Relaxed structures from a DFT study of S on Ge's site at the perfect screw dislocation in Ge (Fd-3m)

They can include metastable forms and reference structures, such as a clean host or a free molecule. Learned potentials proposed many of the starting structures, and made any amorphous part.

The defect in the dipole's cell (Ge575S), relaxed in r2SCAN:
576
Lattice="21.2816 -19.7002 2.0054 20.7081 19.7002 -2.014 0 0 16.0607" pbc="T T T"
Ge 30.164 10.259 -0.977
Ge 13.867 6.907 -0.659
Ge 13.87 9.366 -0.729
Ge 27.831 9.482 -0.749
Ge 16.187 10.211 -0.59
Ge 23.175 10.284 -0.555
Ge 16.184 12.674 -0.567
Ge 25.489 13.59 -0.6
Ge 18.554 6.136 -0.482
Ge 25.514 6.195 -0.533
Ge 20.868 6.981 -0.465
Ge 20.858 9.44 -0.517
Ge 23.169 12.746 -0.513
Ge 18.503 13.506 -0.481
Ge 25.509 3.737 -0.376
Ge 18.479 15.964 -0.356
Ge 23.21 2.889 -0.289
Ge 18.588 3.679 -0.331
Ge 20.786 16.82 -0.327
Ge 20.727 19.276 -0.079
Ge 16.45 0.378 -0.027
Ge 40.817 0.402 -0.019
Ge 14.193 -0.476 0.052
Ge 5.844 0.472 0.078
Ge 30.054 0.607 0.297
Ge 35.995 3.626 0.344
Ge 25.748 -3.664 0.418
Ge 14.116 -2.94 0.375
Ge 5.719 2.921 0.364
Ge 33.633 2.86 0.382
Ge 28.063 -2.807 0.565
Ge 8.051 3.672 0.624
Ge 11.837 -3.877 0.67
Ge 8.047 6.152 0.729
Ge 11.823 -6.297 0.752
Ge 30.458 -6.966 0.869
Ge 31.31 7.04 0.958
Ge 10.359 9.423 1.008
Ge 31.332 9.48 1.006
Ge 9.468 -6.983 1.097
Ge 10.361 6.955 1.089
Ge 32.77 -6.155 1.217
Ge 12.694 10.199 1.23
Ge 32.765 -3.672 1.31
Ge 28.967 6.304 1.272
Ge 26.671 10.294 1.308
Ge 7.069 -2.775 1.439
Ge 12.758 2.799 1.407
Ge 28.875 3.889 1.417
Ge 15.052 6.108 1.4
Ge 17.363 9.401 1.436
Ge 24.346 9.473 1.44
Ge 26.673 12.761 1.359
Ge 15.01 13.49 1.425
Ge 17.372 6.942 1.496
Ge 24.352 7.014 1.483
Ge 19.681 10.24 1.488
Ge 19.672 12.698 1.521
Ge 21.986 13.543 1.517
Ge 4.754 -3.642 1.559
Ge 35.095 -2.913 1.552
Ge 15.075 3.646 1.556
Ge 22.038 6.167 1.555
Ge 21.957 16 1.649
Ge 10.759 -0.569 1.674
Ge 19.755 2.856 1.718
Ge 26.637 2.927 1.661
Ge 22.057 3.707 1.706
Ge 34.971 -0.458 1.813
Ge 26.623 0.46 1.941
Ge 17.541 -0.455 2.043
Ge 24.37 -0.401 2.012
Ge 2.299 0.438 1.972
Ge 12.975 0.369 1.966
Ge 19.841 0.401 1.994
Ge 37.297 0.378 1.95
Ge 6.981 -0.34 2.108
Ge 20.023 -16.844 2.24
Ge 22.334 -15.986 2.274
Ge 22.232 -3.702 2.309
Ge 17.595 -2.913 2.281
Ge 37.226 2.828 2.286
Ge 22.317 -13.528 2.423
Ge 19.951 -7.004 2.439
Ge 15.288 -3.758 2.385
Ge 24.536 -2.847 2.356
Ge 4.544 3.74 2.373
Ge 17.648 -12.767 2.466
Ge 24.632 -12.686 2.503
Ge 17.642 -10.306 2.523
Ge 24.63 -10.226 2.541
Ge 19.96 -9.464 2.479
Ge 15.299 -6.215 2.524
Ge 22.265 -6.159 2.45
Ge 15.329 -13.609 2.558
Ge 26.951 -6.922 2.621
Ge 10.627 -2.893 2.617
Ge 32.524 3.644 2.624
Ge 12.973 -9.499 2.742
Ge 26.947 -9.38 2.683
Ge 12.987 -7.049 2.746
Ge 29.304 -3.65 2.695
Ge 29.289 -6.124 2.813
Ge 9.207 3.008 2.757
Ge 32.526 6.111 2.833
Ge 30.086 0.602 2.937
Ge 9.108 0.599 3.043
Ge 30.157 10.298 3.063
Ge 33.978 -7.046 3.221
Ge 8.298 -6.126 3.178
Ge 11.55 6.116 3.169
Ge 8.316 -3.653 3.287
Ge 31.616 -2.887 3.347
Ge 30.181 3.011 3.259
Ge 11.556 3.644 3.315
Ge 27.825 7.042 3.334
Ge 13.863 9.402 3.293
Ge 27.83 9.499 3.307
Ge 13.872 6.935 3.364
Ge 16.19 10.211 3.424
Ge 16.185 12.667 3.441
Ge 25.484 13.578 3.406
Ge 36.281 -3.751 3.549
Ge 18.546 6.131 3.533
Ge 25.51 6.208 3.497
Ge 20.854 9.434 3.498
Ge 23.171 10.277 3.462
Ge 23.165 12.737 3.501
Ge 18.499 13.511 3.533
Ge 3.552 -2.84 3.625
Ge 16.266 2.819 3.628
Ge 20.863 6.975 3.55
Ge 38.591 -2.913 3.669
Ge 23.211 2.893 3.748
Ge 18.578 3.671 3.687
Ge 25.5 3.751 3.656
Ge 18.481 15.97 3.654
Ge 20.786 16.822 3.689
Ge 38.545 -0.454 3.893
Ge 27.967 -0.34 3.886
Ge 3.39 -0.395 3.968
Ge 21.003 -0.424 4.035
Ge 16.312 0.371 3.996
Ge 23.284 0.437 4.01
Ge 33.962 0.379 3.962
Ge 40.845 0.401 3.961
Ge 20.714 19.276 3.955
Ge 13.993 -0.49 4.103
Ge 5.646 0.457 4.058
Ge 23.52 -16.809 4.252
Ge 18.841 -16.028 4.28
Ge 18.762 -3.734 4.307
Ge 21.067 -2.879 4.285
Ge 31.751 -0.564 4.287
Ge 18.829 -13.569 4.447
Ge 21.146 -12.722 4.441
Ge 18.787 -6.192 4.441
Ge 25.741 -3.643 4.428
Ge 14.114 -2.939 4.39
Ge 5.719 2.921 4.375
Ge 36.059 3.643 4.377
Ge 25.807 -13.503 4.513
Ge 21.137 -10.261 4.489
Ge 16.473 -9.493 4.549
Ge 23.457 -9.418 4.533
Ge 16.473 -7.033 4.518
Ge 23.45 -6.956 4.484
Ge 28.056 -2.777 4.546
Ge 33.736 2.805 4.535
Ge 14.15 -12.792 4.619
Ge 25.77 -6.109 4.582
Ge 11.782 -3.688 4.647
Ge 28.128 -12.686 4.691
Ge 14.158 -10.336 4.693
Ge 28.127 -10.229 4.706
Ge 7.996 3.861 4.677
Ge 11.779 -6.167 4.756
Ge 8.001 6.281 4.759
Ge 30.463 -6.984 4.889
Ge 31.354 6.948 4.921
Ge 30.456 -9.445 4.962
Ge 10.363 9.43 5.024
Ge 31.352 9.416 4.985
Ge 9.459 -6.945 5.14
Ge 10.355 6.969 5.098
Ge 32.819 -6.295 5.218
Ge 32.831 -3.875 5.287
Ge 29.037 6.154 5.277
Ge 12.692 10.212 5.277
Ge 26.653 10.322 5.333
Ge 7.078 -2.82 5.424
Ge 29.048 3.676 5.4
Ge 15.049 6.093 5.413
Ge 26.653 12.777 5.385
Ge 15.022 13.466 5.446
Ge 12.765 2.76 5.454
Ge 17.368 6.938 5.514
Ge 24.346 7.014 5.509
Ge 17.361 9.401 5.453
Ge 24.34 9.474 5.462
Ge 19.68 10.241 5.502
Ge 19.674 12.702 5.534
Ge 21.99 13.549 5.531
Ge 4.758 -3.662 5.563
Ge 35.116 -2.948 5.562
Ge 26.714 2.924 5.645
Ge 15.079 3.625 5.576
Ge 22.032 6.171 5.574
Ge 9.076 0.55 5.685
Ge 19.752 2.859 5.738
Ge 22.057 3.714 5.732
Ge 21.965 16.009 5.663
Ge 35.203 -0.486 5.851
Ge 26.833 0.474 5.916
Ge 17.537 -0.458 6.01
Ge 6.861 -0.389 5.975
Ge 24.514 -0.389 6.021
Ge 2.303 0.435 6.036
Ge 19.82 0.402 5.984
Ge 37.458 0.37 5.962
Ge 12.856 0.324 6.131
Ge 20.047 -16.845 6.239
Ge 22.354 -15.994 6.281
Ge 22.247 -3.689 6.328
Ge 17.586 -2.913 6.288
Ge 37.3 2.816 6.287
Ge 22.328 -13.534 6.433
Ge 15.282 -3.763 6.404
Ge 24.559 -2.836 6.381
Ge 4.552 3.742 6.383
Ge 17.654 -12.757 6.482
Ge 24.643 -12.691 6.517
Ge 17.648 -10.297 6.54
Ge 19.967 -9.454 6.498
Ge 19.959 -6.995 6.458
Ge 15.299 -6.221 6.531
Ge 22.275 -6.149 6.468
Ge 15.335 -13.598 6.583
Ge 24.632 -10.232 6.554
Ge 26.949 -6.95 6.628
Ge 9.203 2.875 6.625
Ge 12.974 -9.501 6.724
Ge 26.957 -9.416 6.691
Ge 12.977 -7.04 6.71
Ge 29.27 -3.66 6.678
Ge 32.515 3.63 6.706
Ge 29.272 -6.131 6.82
Ge 10.627 -3.022 6.781
Ge 31.72 -0.612 6.928
Ge 32.527 6.103 6.865
Ge 10.727 -0.613 7.063
Ge 30.181 10.227 7.064
Ge 8.275 -6.121 7.217
Ge 31.625 -3.022 7.211
Ge 11.528 6.11 7.177
Ge 33.976 -7.031 7.29
Ge 8.275 -3.653 7.346
Ge 11.512 3.636 7.298
Ge 27.845 7.023 7.292
Ge 13.869 9.365 7.304
Ge 27.84 9.475 7.285
Ge 30.214 2.894 7.433
Ge 13.865 6.906 7.373
Ge 16.187 10.206 7.445
Ge 25.484 13.594 7.436
Ge 36.301 -3.786 7.549
Ge 25.531 6.192 7.502
Ge 20.853 9.443 7.516
Ge 23.17 10.288 7.48
Ge 16.187 12.666 7.469
Ge 23.164 12.75 7.521
Ge 3.57 -2.841 7.633
Ge 18.551 6.139 7.551
Ge 20.865 6.984 7.57
Ge 18.503 13.503 7.551
Ge 38.6 -2.927 7.688
Ge 16.277 2.825 7.653
Ge 18.579 3.681 7.704
Ge 25.573 3.736 7.667
Ge 18.484 15.961 7.675
Ge 20.789 16.819 7.705
Ge 33.878 0.302 7.797
Ge 23.253 2.893 7.751
Ge 38.571 -0.474 7.942
Ge 3.527 -0.392 7.994
Ge 20.985 -0.42 8.023
Ge 27.861 -0.381 8.047
Ge 16.447 0.378 8.004
Ge 23.289 0.435 7.977
Ge 40.844 0.398 7.996
Ge 20.731 19.274 7.951
Ge 14.19 -0.477 8.084
Ge 5.844 0.472 8.108
Ge 23.531 -16.806 8.271
Ge 18.891 -16.021 8.287
Ge 18.757 -3.727 8.318
Ge 21.064 -2.875 8.296
Ge 30.081 0.561 8.328
Ge 36.11 3.624 8.349
Ge 21.157 -12.719 8.45
Ge 25.755 -3.66 8.447
Ge 14.114 -2.942 8.407
Ge 5.717 2.921 8.393
Ge 18.845 -13.565 8.455
Ge 25.812 -13.5 8.537
Ge 21.144 -10.261 8.501
Ge 23.461 -9.418 8.546
Ge 16.465 -7.032 8.535
Ge 23.453 -6.959 8.5
Ge 18.781 -6.187 8.455
Ge 33.82 2.717 8.497
Ge 14.147 -12.78 8.638
Ge 16.472 -9.492 8.565
Ge 25.773 -6.122 8.594
Ge 28.074 -2.81 8.59
Ge 14.145 -10.311 8.708
Ge 11.835 -3.88 8.701
Ge 8.049 3.672 8.654
Ge 28.124 -12.663 8.758
Ge 28.125 -10.209 8.753
Ge 11.825 -6.3 8.783
Ge 8.046 6.152 8.759
Ge 30.46 -6.969 8.899
Ge 30.462 -9.436 8.98
Ge 31.377 6.914 8.983
Ge 10.358 9.423 9.04
Ge 31.371 9.395 9.025
Ge 9.476 -7.003 9.136
Ge 10.36 6.955 9.121
Ge 32.776 -6.171 9.249
Ge 32.78 -3.691 9.34
Ge 29.008 6.274 9.293
Ge 12.694 10.196 9.265
Ge 26.676 10.288 9.338
Ge 12.751 2.798 9.438
Ge 29.073 3.858 9.437
Ge 15.049 6.108 9.432
Ge 26.673 12.757 9.388
Ge 7.063 -2.769 9.474
Ge 17.368 6.943 9.529
Ge 24.358 7.011 9.513
Ge 17.36 9.403 9.473
Ge 24.348 9.471 9.468
Ge 19.677 10.243 9.521
Ge 15.012 13.479 9.466
Ge 4.749 -3.638 9.594
Ge 35.133 -3 9.561
Ge 15.068 3.646 9.587
Ge 22.042 6.167 9.584
Ge 19.668 12.701 9.557
Ge 21.981 13.546 9.551
Ge 10.755 -0.569 9.705
Ge 19.761 2.856 9.743
Ge 26.762 2.923 9.687
Ge 22.067 3.707 9.729
Ge 21.952 16.003 9.686
Ge 35.069 -0.563 9.759
Ge 37.362 0.34 9.949
Ge 24.387 -0.394 10.044
Ge 2.301 0.439 10.004
Ge 12.971 0.369 9.997
Ge 19.841 0.402 10.023
Ge 26.65 0.456 9.973
Ge 17.541 -0.456 10.073
Ge 6.976 -0.336 10.144
Ge 20.084 -16.845 10.246
Ge 37.368 2.794 10.234
Ge 22.376 -15.981 10.295
Ge 22.239 -3.698 10.339
Ge 17.594 -2.914 10.312
Ge 15.287 -3.76 10.416
Ge 24.546 -2.842 10.386
Ge 4.549 3.742 10.408
Ge 22.325 -13.524 10.451
Ge 17.663 -12.766 10.492
Ge 24.639 -12.681 10.534
Ge 19.966 -9.461 10.51
Ge 19.955 -7.001 10.469
Ge 22.27 -6.156 10.481
Ge 15.345 -13.611 10.582
Ge 17.648 -10.304 10.554
Ge 24.636 -10.219 10.571
Ge 15.299 -6.219 10.556
Ge 10.625 -2.894 10.647
Ge 26.954 -9.373 10.714
Ge 26.96 -6.912 10.651
Ge 29.323 -3.631 10.724
Ge 32.623 3.551 10.668
Ge 12.984 -9.504 10.771
Ge 12.986 -7.052 10.777
Ge 29.301 -6.111 10.843
Ge 9.201 3.008 10.79
Ge 32.581 6.059 10.941
Ge 30.092 0.604 10.972
Ge 9.106 0.599 11.076
Ge 30.172 10.264 11.07
Ge 8.298 -6.131 11.204
Ge 11.549 6.116 11.201
Ge 33.978 -7.049 11.259
Ge 8.315 -3.656 11.315
Ge 11.552 3.644 11.347
Ge 13.862 9.401 11.327
Ge 27.841 9.477 11.327
Ge 31.649 -2.862 11.372
Ge 30.259 2.987 11.411
Ge 13.871 6.935 11.396
Ge 27.847 7.017 11.359
Ge 25.484 13.577 11.433
Ge 25.524 6.2 11.52
Ge 20.854 9.434 11.526
Ge 16.187 10.215 11.463
Ge 23.171 10.276 11.489
Ge 16.18 12.674 11.488
Ge 23.165 12.736 11.53
Ge 36.287 -3.763 11.597
Ge 18.545 6.13 11.561
Ge 20.862 6.975 11.577
Ge 18.496 13.513 11.57
Ge 38.596 -2.923 11.704
Ge 3.546 -2.836 11.66
Ge 16.263 2.817 11.653
Ge 18.575 3.67 11.709
Ge 25.541 3.742 11.66
Ge 18.474 15.973 11.7
Ge 20.779 16.824 11.728
Ge 23.236 2.891 11.758
Ge 38.555 -0.467 11.933
Ge 27.974 -0.343 11.931
Ge 34.082 0.223 11.885
Ge 3.384 -0.392 12.005
Ge 16.309 0.37 12.025
Ge 23.289 0.437 12.037
Ge 40.852 0.397 11.995
Ge 20.701 19.278 12.001
Ge 13.99 -0.492 12.132
Ge 21.006 -0.424 12.061
Ge 5.64 0.462 12.093
Ge 23.528 -16.808 12.288
Ge 18.938 -16.024 12.288
Ge 18.764 -3.735 12.337
Ge 21.069 -2.88 12.314
Ge 31.781 -0.514 12.316
S 34.094 2.577 12.251
Ge 36.232 3.61 12.283
Ge 14.112 -2.941 12.42
Ge 5.714 2.924 12.414
Ge 18.838 -13.57 12.476
Ge 25.809 -13.501 12.544
Ge 21.154 -12.719 12.473
Ge 21.141 -10.26 12.52
Ge 23.452 -6.954 12.514
Ge 18.788 -6.194 12.471
Ge 25.746 -3.64 12.459
Ge 14.167 -12.788 12.64
Ge 16.477 -9.496 12.58
Ge 23.46 -9.416 12.564
Ge 16.474 -7.035 12.55
Ge 25.773 -6.107 12.613
Ge 28.065 -2.779 12.581
Ge 28.129 -12.684 12.722
Ge 14.161 -10.331 12.73
Ge 28.129 -10.226 12.738
Ge 11.779 -3.691 12.676
Ge 7.993 3.861 12.712
Ge 11.779 -6.171 12.784
Ge 8.001 6.282 12.791
Ge 30.463 -6.978 12.922
Ge 30.457 -9.441 12.994
Ge 31.362 6.957 13.003
Ge 31.345 9.42 13.014
Ge 10.356 6.971 13.129
Ge 10.362 9.433 13.055
Ge 9.464 -6.969 13.151
Ge 32.816 -6.285 13.25
Ge 32.82 -3.862 13.327
Ge 29.039 6.141 13.315
Ge 12.69 10.218 13.308
Ge 15.05 6.091 13.444
Ge 26.657 10.315 13.35
Ge 26.657 12.771 13.406
Ge 7.077 -2.817 13.45
Ge 12.766 2.759 13.484
Ge 29.011 3.662 13.501
Ge 17.37 6.936 13.544
Ge 24.345 7.01 13.527
Ge 17.362 9.399 13.485
Ge 24.343 9.47 13.484
Ge 19.682 10.24 13.532
Ge 15.008 13.498 13.482
Ge 4.758 -3.662 13.592
Ge 35.098 -2.926 13.591
Ge 15.081 3.624 13.605
Ge 22.032 6.17 13.596
Ge 19.675 12.701 13.566
Ge 21.992 13.548 13.561
Ge 9.076 0.551 13.717
Ge 26.681 2.921 13.685
Ge 22.057 3.711 13.738
Ge 21.965 16.008 13.694
Ge 19.752 2.857 13.753
Ge 35.197 -0.452 13.937
Ge 17.536 -0.459 14.037
Ge 6.86 -0.387 14.004
Ge 19.819 0.401 14.009
Ge 37.465 0.362 14.002
Ge 26.826 0.474 13.957
Ge 24.51 -0.394 14.051
Ge 2.292 0.436 14.075
Ge 12.856 0.324 14.161
Ge 20.057 -16.85 14.287
Ge 22.36 -15.995 14.322
Ge 17.586 -2.914 14.317
Ge 15.282 -3.764 14.433
Ge 22.244 -3.695 14.357
Ge 24.556 -2.841 14.411
Ge 37.244 2.798 14.353
Ge 4.543 3.742 14.423
Ge 22.329 -13.535 14.467
Ge 17.637 -12.793 14.518
Ge 24.643 -12.69 14.549
Ge 19.956 -9.47 14.529
Ge 19.952 -7.006 14.489
Ge 22.27 -6.157 14.498
Ge 15.289 -13.62 14.62
Ge 17.634 -10.32 14.573
Ge 24.632 -10.231 14.586
Ge 15.298 -6.222 14.562
Ge 32.272 3.712 14.615
Ge 26.958 -9.414 14.722
Ge 12.977 -7.039 14.74
Ge 26.949 -6.947 14.66
Ge 29.267 -3.651 14.716
Ge 9.205 2.875 14.657
Ge 12.968 -9.499 14.757
Ge 10.628 -3.022 14.81
Ge 29.272 -6.124 14.854
Ge 31.719 -0.564 14.962
Ge 32.451 6.129 14.998
Ge 10.727 -0.612 15.093
Ge 8.277 -6.126 15.229
Ge 31.614 -2.984 15.242
Ge 11.529 6.111 15.207
Ge 33.97 -7.023 15.323
Ge 11.515 3.637 15.329
Ge 27.826 7.031 15.316
Ge 8.277 -3.657 15.363
Ge 36.269 -3.74 15.605
Ge 30.132 2.983 15.593
Ge 38.582 -2.912 15.73
Ge 3.571 -2.842 15.663
Ge 16.283 2.825 15.68
Ge 33.836 0.405 15.855
Ge 38.537 -0.461 16.012
Ge 3.526 -0.393 16.025
Ge 23.278 0.432 16.003
Ge 20.978 -0.425 16.05
Ge 27.855 -0.375 16.087
Ge 23.518 -16.807 16.319
Ge 18.851 -16.026 16.316
Ge 18.754 -3.731 16.347
Ge 21.06 -2.88 16.325
Ge 18.835 -13.572 16.496
Ge 21.15 -12.725 16.481
Ge 21.138 -10.267 16.533
Ge 23.448 -6.964 16.53
Ge 18.776 -6.192 16.485
Ge 25.81 -13.501 16.57
Ge 16.46 -9.5 16.597
Ge 23.456 -9.423 16.577
Ge 16.462 -7.038 16.565
Ge 25.767 -6.125 16.625
Ge 14.085 -12.796 16.698
Ge 14.133 -10.323 16.737
Ge 28.123 -12.663 16.789
Ge 28.124 -10.209 16.784
Ge 30.461 -9.434 17.011
